crystal; space group; functional; result
ZrTi4S10; P-3m1; rVV10; "C44 12.34 GPa; νH 0.232"
CaAl2As2; No. 166; PET-OMat-S (machine-learned potential); "C44 37.41 GPa; νH 0.218; polycrystalline longitudinal elastic wave velocity vl 5.675 km/s; isotropic aggregate VS 3.409 km/s; elastic Debye temperature θD 390.9 K"
MnIr5Al4; No. 123; MACE-MPA-0 (machine-learned potential); "C44 136.5 GPa; νH 0.313; polycrystalline longitudinal elastic wave velocity vl 5.458 km/s; isotropic aggregate VS 2.848 km/s; elastic Debye temperature θD 396.2 K"
Fe7Si; I4/mmm; PET-OMat-S (machine-learned potential); "C44 125.1 GPa; νH 0.274; polycrystalline longitudinal elastic wave velocity vl 5.863 km/s; isotropic aggregate VS 3.271 km/s; elastic Debye temperature θD 484.2 K"